Computed values

Within r2SCAN+rVV10, the reaction Hf(NMe2)4 → C8H23HfN4* + H* (by C-H scission; Hf(NMe2)4 = tetrakis(dimethylamido)hafnium) at a full inhibitor layer of aniline (bound by aniline → C6H6N* + H*; 2.7 per nm²), less one molecule per cell, on bare NiSi(010) slab cut from the Pnma cell with b as its shortest edge (1.13 nm² supercell) (remark: an unconfirmed saddle; the slab has a lower form) is found to have a transition-state C–H distance (reacting atoms) of 1.63 Å, a transition-state H–Ni distance (reacting atoms) of 1.51 Å and a transition-state C–Si distance (reacting atoms) of 2.57 Å.
The reaction Mo(MeCp)(CO)2(NO) → Mo(MeCp)(CO)(NO)* + CO (Mo(MeCp)(CO)2(NO) = dicarbonyl(methylcyclopentadienyl)(nitrosyl)molybdenum) at a full inhibitor layer of bis(dimethylamino)dimethylsilane (bound by SiMe2(NMe2)2 + H* → SiC4H12N* + C2H7N; 2.1 per nm²) on amorphous SiO2 surface with an OH density of 4.1 nm⁻² (1.45 nm² supercell) was studied in rev-vdW-DF2//r2SCAN+rVV10 (remark: not checked against measurements; an unconfirmed saddle; one patch of a glass that a learned potential made; the slab has a lower form), where its transition-state energy referenced to the reactants at infinite separation equals 1.67 eV, its reaction barrier from the adsorbed state equals 2.39 eV and its increase in TS energy caused by the inhibitor, relative to the uninhibited surface, each at its best site equals 0.77 eV.